Task: estimate the r²SCAN+U+rVV10 result for cubic nickel vanadium technetium oxide NiVTcO7 in P213.
Answer: bulk modulus B0 14 GPa

Task: estimate the r²SCAN result for monoclinic zirconium oxide Zr5O2 in C2/c.
Answer: bulk modulus B0 151 GPa

Task: estimate the r²SCAN+rVV10 result for monoclinic Al2Hg3Mg2Li2S9 in Cm.
Answer: bulk modulus B0 53 GPa

Q: What does r²SCAN+rVV10 give for orthorhombic barium dysprosium copper telluride BaDyCuTe3 in Cmcm?
A: The bulk modulus B0 is 43 GPa.

Q: What does r²SCAN+rVV10 give for rhombohedral GeSbTe3 in R3m?
A: The bulk modulus B0 is 33 GPa.

Task: estimate the r²SCAN result for L10 CuNi in P4/mmm.
Answer: bulk modulus B0 193 GPa

Task: estimate the r²SCAN result for orthorhombic Ti2HfMg2CN4 in Immm.
Answer: bulk modulus B0 213 GPa

Task: estimate the r²SCAN result for tetragonal Ti2FeZn2 intermetallic in I4/mmm.
Answer: bulk modulus B0 118 GPa

Task: estimate the r²SCAN result for rhombohedral W2O9B2 in R-3c.
Answer: bulk modulus B0 29 GPa

Task: estimate the r²SCAN result for triclinic potassium molybdenum oxide K2Mo2O7 in P-1.
Answer: bulk modulus B0 33 GPa

Task: estimate the r²SCAN result for rhombohedral Sc4Ge2AsSe in R-3m.
Answer: bulk modulus B0 83 GPa

Task: estimate the r²SCAN result for BaC2 in P3121.
Answer: bulk modulus B0 39 GPa

Task: estimate the r²SCAN+rVV10 result for CsLi2Bi in R-3m.
Answer: bulk modulus B0 16 GPa

Q: What does r²SCAN give for beta-PbF2?
A: The bulk modulus B0 is 77 GPa.
Experimentally, it has a bulk modulus of 63 GPa (cubic, 296 K, adiabatic).

Q: What does r²SCAN+rVV10 give for triclinic bismuth rhenium oxide BiReO5 in P-1?
A: The bulk modulus B0 is 35 GPa.

Task: estimate the GGA-PBEsol result for orthorhombic barium actinium nickel sulfide BaAc4NiS4 in Cmcm.
Answer: bulk modulus B0 63 GPa

Q: What does r²SCAN give for orthorhombic Y2OsPtAl2 intermetallic in Pmc21?
A: The bulk modulus B0 is 123 GPa.

Q: What does r²SCAN+U give for Rh2O3(II)-type Fe2O3?
A: The bulk modulus B0 is 215 GPa.
Experiment gives Fe2O3 (corundum, R-3c) a bulk modulus of 206.6 GPa.

Q: What does r²SCAN+rVV10 give for orthorhombic TiSr3N3H in Cmcm?
A: The bulk modulus B0 is 55 GPa.

Q: What does r²SCAN+rVV10 give for triclinic ThGa3ZnAc7N12 in P-1?
A: The bulk modulus B0 is 126 GPa.

Q: What does GGA-PBEsol give for tetragonal Nb5H4S2 in I4/mmm?
A: The bulk modulus B0 is 168 GPa.

Q: What does r²SCAN+rVV10 give for tetragonal magnesium cadmium hafnium oxide MgCdHfO4 in P4122?
A: The bulk modulus B0 is 147 GPa.

Task: estimate the r²SCAN result for ThMg2 in Fd-3m.
Answer: bulk modulus B0 51 GPa

Q: What does r²SCAN give for InZr2N3 in R-3m?
A: The bulk modulus B0 is 159 GPa.